First-principles data

At the PBE0-D3(BJ) level, the gas-phase reaction WOCl4 + SiH4 → W(O)HCl3 + SiH3Cl (remark: not checked against measurements) shows a molar enthalpy of reaction, Δ_rH_m, at 298 K of -8.0 kJ/mol and a reaction entropy change at 298 K, 1 bar of 32 J/(mol K).
According to PBE0-D3(BJ), the gas-phase reaction MoO2HCl → MoO2 + HCl (remark: not checked against measurements) has a molar enthalpy of reaction, Δ_rH_m, at 298 K of 302.4 kJ/mol and a reaction entropy change at 298 K, 1 bar of 148 J/(mol K).
At the ωB97M(2)//PBE0-D3(BJ) level, the gas-phase reaction Hf(NHtBu)(OMe)3 → Hf(NH2)(OMe)3 + Me2C=CH2 (remark: not checked against measurements) shows a molar enthalpy of reaction, Δ_rH_m, at 298 K of 74.0 kJ/mol.
At the ωB97M(2)//PBE0-D3(BJ) level, the gas-phase reaction Ba(OEt)2 → Ba(OH)(OEt) + C2H4 (remark: not checked against measurements) shows a molar enthalpy of reaction, Δ_rH_m, at 298 K of 57.5 kJ/mol.
At the ωB97M-V//ωB97X-D3(BJ) level, the gas-phase protolysis SiH4 + HI → SiH3I + H2 shows a H(products) − H(reactants) at 298 K of -60.9 kJ/mol, a molar Gibbs energy change on reaction at 100 °C and a pressure of 1 bar of -57.2 kJ/mol, a molar Gibbs energy change on reaction at 200 °C and a pressure of 1 bar of -56.6 kJ/mol, a molar Gibbs energy change on reaction at 300 °C and a pressure of 1 bar of -56.3 kJ/mol and a molar Gibbs energy change on reaction at 400 °C and a pressure of 1 bar of -56.0 kJ/mol.
At the CCSD(T)//PBE0-D3(BJ) level, the gas-phase reaction Ge(NMe2)4 + H2S → Ge(NMe2)3(SH) + HNMe2 (remark: not checked against measurements) shows a molar enthalpy of reaction, Δ_rH_m, at 298 K of -27.4 kJ/mol.
According to r2SCAN-D4//ωB97X-D3(BJ), the abstraction reaction NiCl2 + H → NiCl + HCl in the gas phase (remark: the same calculation in ωB97M-V missed its lab check on transition metals' reaction enthalpies) has a H(products) − H(reactants) at 298 K of -24.6 kJ/mol.
At the PBE0-D3(BJ) level, the gas-phase reaction Al(CH3)ClF → AlClF + CH3 (remark: not checked against measurements) shows a 298 K enthalpy of reaction of 340.3 kJ/mol and a ΔS at 298 K and 1 bar of 147 J/(mol K).
According to r2SCAN-D4//ωB97X-D3(BJ), the bimolecular gas-phase abstraction step SiH3 + GeCl2 → SiH3Cl + GeCl has a H(products) − H(reactants) at 298 K of -34.6 kJ/mol.
According to optB88-vdW//PBE0-D3(BJ), the gas-phase reaction BH2OC(CH3)(CHC(CH3)(O)) → CH3C(O)CHCCH2 + BH2OH (remark: not checked against measurements) has a 298 K enthalpy of reaction of 199.7 kJ/mol.
At the ωB97M(2)//PBE0-D3(BJ) level, the gas-phase reaction Pd(dmap)2 + H2O → Pd(OH)(dmap) + Hdmap (dmap: 1-dimethylamino-2-propoxo) (remark: not checked against measurements) shows a molar enthalpy of reaction, Δ_rH_m, at 298 K of 186.7 kJ/mol.
At the ωB97M-V//PBE0-D3(BJ) level, the gas-phase reaction GaH2Cl → GaH + HCl (remark: not checked against measurements) shows a molar enthalpy of reaction, Δ_rH_m, at 298 K of 177.5 kJ/mol, a free energy change ΔG for the reaction at 298 K, 1 bar of 141 kJ/mol, a free energy change ΔG for the reaction at 500 K, 1 bar of 116 kJ/mol and a free energy change ΔG for the reaction at 700 K, 1 bar of 92 kJ/mol.
According to CCSD(T)//PBE0-D3(BJ), the gas-phase reaction SbMe3 + HF → SbMe2F + CH4 (remark: not checked against measurements) has a molar enthalpy of reaction, Δ_rH_m, at 298 K of -73.1 kJ/mol.
According to PW6B95-D3(BJ)//ωB97X-D3(BJ), the gas-phase ligand exchange SiH2I2 + SiH2Cl2 → SiH2ClI + SiH2ClI (remark: not checked against measurements) has a H(products) − H(reactants) at 298 K of 3.8 kJ/mol.
According to PBE0-D3(BJ)//ωB97X-D3(BJ), the gas-phase ligand exchange Nb((CH3)3CN)(N(CH3)2)3 + Al(CH3)3 → Nb((CH3)3CN)(N(CH3)2)2(CH3) + Al(N(CH3)2)(CH3)2 (remark: not checked against measurements) has a H(products) − H(reactants) at 298 K of 0.8 kJ/mol.
At the PBE0-D3(BJ)//ωB97X-D3(BJ) level, the gas-phase addition MoO2Br2 + HCl → MoO(OH)Br2Cl (remark: not checked against measurements) shows a H(products) − H(reactants) at 298 K of 1.8 kJ/mol.
At the PBE0-D3(BJ)//ωB97X-D3(BJ) level, the vapor-phase ligand metathesis of Ga(CH3)3 with SiH2Cl2 giving Ga(CH3)2Cl and SiH2ClCH3 (remark: not checked against measurements) shows a H(products) − H(reactants) at 298 K of -66.2 kJ/mol.
According to r2SCAN-D4//ωB97X-D3(BJ), the reaction TaCl5(g) + Si2H6(g) → Ta(SiH3)Cl4(g) + SiH3Cl(g) (remark: not checked against measurements) has a H(products) − H(reactants) at 298 K of 42.0 kJ/mol.
At the ωB97M-V//PBE0-D3(BJ) level, the gas-phase reaction Cu(thd)2 + H2O → Cu(OH)(thd) + Hthd (thd: 2,2,6,6-tetramethyl-3,5-heptanedionato) (remark: not checked against measurements) shows a molar enthalpy of reaction, Δ_rH_m, at 298 K of 106.9 kJ/mol, a free energy change ΔG for the reaction at 298 K, 1 bar of 88 kJ/mol, a free energy change ΔG for the reaction at 500 K, 1 bar of 73 kJ/mol and a free energy change ΔG for the reaction at 700 K, 1 bar of 58 kJ/mol.
At the CCSD(T)//ωB97X-D3(BJ) level, the gas-phase oxidative addition RhCp + H2 → RhH2Cp (remark: the same calculation in ωB97M-V missed its lab check on transition metals' reaction enthalpies) shows a H(products) − H(reactants) at 298 K of -131.4 kJ/mol.
According to CCSD(T)//ωB97X-D3(BJ), the gas-phase oxidative addition of HCl to Ir(CH2CHCH2)(CO)2 to form IrH(CH2CHCH2)Cl(CO)2 (remark: the same calculation in ωB97M-V missed its lab check on transition metals' reaction enthalpies; the path may end in a higher isomer of the product) has a H(products) − H(reactants) at 298 K of -77.0 kJ/mol.
According to ωB97M(2)//PBE0-D3(BJ), the gas-phase reaction ZnCl(NiPr2) → ZnHCl + iPrN=CMe2 (remark: not checked against measurements) has a molar enthalpy of reaction, Δ_rH_m, at 298 K of 88.7 kJ/mol.
At the optB88-vdW//PBE0-D3(BJ) level, the gas-phase reaction Al(CH3CH(CH2)CH3)2(acac) → Al(CH3CH(CH2)CH3)(acac)(CH3) + CH3CHCH2 (acac: acetylacetonate) (remark: not checked against measurements) shows a 298 K enthalpy of reaction of 73.2 kJ/mol.
At the r2SCAN-D4//PBE0-D3(BJ) level, the gas-phase reaction RuO4 → RuO3 + O (remark: not checked against measurements) shows a 298 K enthalpy of reaction of 452.6 kJ/mol.
According to r2SCAN+rVV10//PBE0-D3(BJ), the gas-phase reaction Al(N(CH3)2)2(MeCp) → Al(N(CH3)2)(CH3N)(MeCp) + CH3 (remark: not checked against measurements) has a 298 K enthalpy of reaction of 309.4 kJ/mol.
According to ωB97M(2)//PBE0-D3(BJ), the gas-phase reaction Ti(N(CH3)2)2Cl2 → Ti(N(CH3)2)Cl2 + N(CH3)2 (remark: not checked against measurements) has a 298 K enthalpy of reaction of 323.9 kJ/mol.
According to ωB97M-V//ωB97X-D3(BJ), the reaction SiH3I(g) + SiH4(g) → Si2H6(g) + HI(g) (remark: not checked against measurements) has a H(products) − H(reactants) at 298 K of 79.2 kJ/mol, a molar Gibbs energy change on reaction at 100 °C and a pressure of 1 bar of 77.4 kJ/mol, a molar Gibbs energy change on reaction at 200 °C and a pressure of 1 bar of 76.7 kJ/mol, a molar Gibbs energy change on reaction at 300 °C and a pressure of 1 bar of 75.8 kJ/mol and a molar Gibbs energy change on reaction at 400 °C and a pressure of 1 bar of 74.7 kJ/mol.
At the rev-vdW-DF2//PBE0-D3(BJ) level, the gas-phase reaction BH2Br → BH2 + Br (remark: not checked against measurements) shows a 298 K enthalpy of reaction of 443.6 kJ/mol.
At the r2SCAN+rVV10//PBE0-D3(BJ) level, the gas-phase reaction SiH3OCH3 → SiHOCH3 + H2 (remark: not checked against measurements) shows a 298 K enthalpy of reaction of 191.9 kJ/mol.
At the ωB97M-V//ωB97X-D3(BJ) level, the reaction MoF6(g) + Si2H6(g) → Mo(SiH3)F5(g) + SiH3F(g) (remark: not checked against measurements) shows a H(products) − H(reactants) at 298 K of -60.7 kJ/mol, a molar Gibbs energy change on reaction at 100 °C and a pressure of 1 bar of -68.7 kJ/mol, a molar Gibbs energy change on reaction at 200 °C and a pressure of 1 bar of -70.4 kJ/mol, a molar Gibbs energy change on reaction at 300 °C and a pressure of 1 bar of -72.1 kJ/mol and a molar Gibbs energy change on reaction at 400 °C and a pressure of 1 bar of -73.6 kJ/mol.
According to ωB97M-V//PBE0-D3(BJ), the gas-phase reaction Si2Cl6 + NH3 → SiCl3(NH2) + SiHCl3 (remark: not checked against measurements) has a molar enthalpy of reaction, Δ_rH_m, at 298 K of -78.9 kJ/mol, a free energy change ΔG for the reaction at 298 K, 1 bar of -89 kJ/mol, a free energy change ΔG for the reaction at 500 K, 1 bar of -99 kJ/mol and a free energy change ΔG for the reaction at 700 K, 1 bar of -110 kJ/mol.
At the PW6B95-D3(BJ)//ωB97X-D3(BJ) level, the gas-phase silylation Cu(Me-amd) + Si2H6 → Cu(SiH3) + SiH3N(C(CH3)(NCH3))(CH3) (Me-amd: N,N'-dimethylacetamidinate) (remark: not checked against measurements) shows a H(products) − H(reactants) at 298 K of -65.8 kJ/mol.